Simulation summary

| formula | system | method | remark | initial-state ΔBE(O 1s) vs. the O mean in the defect-free film [eV] | O 1s binding energy shift without final-state effects, relative to the same atom in the absence of the defect [eV] |
|---|---|---|---|---|---|
| non-crystalline In–Ga–Zn oxide with [In]:[Ga]:[Zn] = 1:1:4 | O atom (bonded to 1 In and 3 Zn; 2.79 Å from the defect) at interstitial H (charge -1; as H on metal; nearest metals Zn at 1.7 Å, In at 2.0 Å, Zn at 2.8 Å, In at 3.3 Å and Zn at 3.4 Å) | r2SCAN | not checked against measurements; a learned potential made the glass; usually not the lowest form at this charge; without the cell's charged background, about 0.2 eV higher per unit of positive charge; with the core hole its sign may differ | -0.32 | -0.25 |
| non-crystalline In-Ga oxide of metal composition In:Ga = 1:5 | O atom (bonded to 1 In and 2 Ga; 2.62 Å from the defect) at interstitial H (charge -1; as a hydroxyl; nearest metals Ga at 2.6 Å, Ga at 2.6 Å, Ga at 2.7 Å, Ga at 2.8 Å and Ga at 3.0 Å) | r2SCAN | not checked against measurements; a learned potential made the glass; metals trap two of the electrons, and in HSE06 such forms are almost never as stable as charge +1; includes a lasting rearrangement of the glass; without the cell's charged background, about 0.2 eV higher per unit of positive charge; with the core hole its sign may differ | -0.25 | 0.21 |